Calculated properties

[DFT (r2SCAN)] Sm6Ge2RuS14 (P3, #143): shear modulus G = 35 GPa, elastic modulus = 90 GPa